Computed values

1. Cs2ClBr (space group R-3m), (10-10) surface, 4.4 Å film: GGA-PBE calculated E_g 3.34 eV
2. trigonal Mg₂CdZnO₄ (space group P3m1), point defect Mg_Cd×, 32-atom supercell, referenced to the pure elements: MS2 (remark: doubtful: it includes the strain energy of another functional's geometry) ΔE_f -3.75 eV
3. baddeleyite-type TiO₂ (space group P2₁/c): GGA-PBE ΔE_f -3.01 eV/atom; vs experimental value: TiO2 (phase not stated): formation enthalpy = -218 kcal/mol (298 K)
4. monoclinic HfSnS₄(100) slab (space group P2₁), t_film = 18.6 Å: RPBE valence band maximum below the vacuum level 6.30 eV
5. beta-Si₃N₄ (space group P6₃/m), point defect In_Si, site fraction 1/12: PET-OMat-S (machine-learned potential) ΔE_sub 5.39 eV
6. monoclinic RuCoNi(010) slab (space group P2₁/m), t_film = 3.8 Å: GGA-PBEsol work function φ 4.56 eV
7. rhombohedral Cd₃HgZnTe₅ (space group R3m): GGA-PBE volume 35.0 Å^3/atom
8. MnP-type PtSi(001) slab, t_film = 11.8 Å: r²SCAN D(E) averaged from about 0.2 eV below to about 0.2 eV above E_F 0.258 states/eV per atom
9. tetragonal TiNiSi (space group P4/nmm): GGA-PBE calculated E_g 0.00 eV
10. tetragonal RuNiSi₄(101) slab (space group P4/mmm), t_film = 12.7 Å: GGA-PBEsol (remark: doubtful: the cells may differ in a second way, such as a distortion that only some of them made, so their differences needn't come from the stated change) D(E) averaged from about 0.2 eV below to about 0.2 eV above E_F 0.314 states/eV per atom
11. As₄SeS₅, nanosheet: revTPSS calculated E_g 2.02 eV
12. tetragonal NbMo₃Co₈ (space group P4̄m2): GGA-PBE volume 12.3 Å^3/atom